crystal; symmetry; case; functional; remark; result; lab value
BaCd2N2; P-3m1; -; DFT (LDA); -; V/N 17.0 Å3/atom; -
Ge6S5Se; C2/m, monoclinic; -; DFT (PBEsol); -; V/N 19.4 Å3/atom; -
niobium monosulfide (NbS); Cmcm, orthorhombic; -; PBEsol+DMFT; -; "highest long-lived on-site d-electron moment in the paramagnetic (PM) phase 0.073 μ_B; largest instantaneous d-electron local moment 1.687 μ_B; quasiparticle mass enhancement 1.116"; -
Hf2WAl3; R-3m, rhombohedral; -; rMS-RPBEl; -; E_form -0.34 eV atom⁻¹; -
fcc iridium; -; ε_[110] = -0.8%, uniaxial; DFT (LDA); -; computed bandgap 0.00 eV; unstrained Ir (fcc, Fm-3m): band gap 0 eV (a metal, no gap)
Pb6S3Se2Te; P3m1, trigonal; -; DFT (PBEsol); without LO-TO splitting; highest optical phonon frequency at Γ 220 cm⁻¹; -
Ga2B2AsSb3; R3m, rhombohedral; -; MACE-MPA-0 (machine-learned potential); -; "elastic stiffness coefficient c44 28.38 GPa; isotropic Poisson ratio (VRH) 0.310; theoretical Vickers hardness (H_v, empirical model) 4.321 GPa; polycrystalline longitudinal sound velocity 4.301 km s⁻¹; transverse wave speed c_T in a polycrystalline solid 2.258 km s⁻¹; θ_D^el 267.4 K"; -
Mg6Se5O; P31m, trigonal; -; BLYP; -; computed bandgap 1.97 eV; -
SnSi5C6; P31m, trigonal; -; DFT (PBEsol); -; static dielectric constant ε_0 11.4; -
B2AsSb; R3m, rhombohedral; +3% axial strain along [1-100] at fixed cross-section; GW (G0W0 from HSE06); -; computed bandgap 1.22 eV; -
ordered PbS0.75Te0.25; Cmmm, orthorhombic; -; LAK; -; V/N 30.4 Å3/atom; -
Cu3BS4; I-42m, tetragonal; -; hybrid DFT (HSE06); without LO-TO splitting; highest optical phonon frequency at Γ 652 cm⁻¹; -
cubic perovskite CsHgF3; -; -; GW (G0W0 from PBE); -; computed bandgap 2.40 eV; -
ordered HgS0.75Te0.25; Pmn21, orthorhombic; -; HISS+SOC; -; V/N 27.2 Å3/atom; -
Mg2Zn3CdS2Se4; P1, triclinic; under biaxial strain of -3% in the (100) plane; hybrid DFT (HSE06); -; V/N 23.0 Å3/atom; -
ordered AuBr0.5I0.5; P-421m, tetragonal; under 2 GPa pressure; HSE06+D3(BJ); without LO-TO splitting; highest optical phonon frequency at Γ 248 cm⁻¹; -